DFT results

* WC-type chromium monocarbide (P$\bar{6}$m2), (11$\bar{2}$0) surface, 4.0 Å thick film: PBEsol (remark: doubtful) WF 4.41 eV
* orthorhombic zinc germanium dinitride (Pna2$_1$), (010) surface, 16.2 Å thick film: PBE mean nearest-neighbour (NN) spacing 1.897 Å, film thickness t from the outermost nuclear positions 15.00 Å, smallest interatomic separation 1.774 Å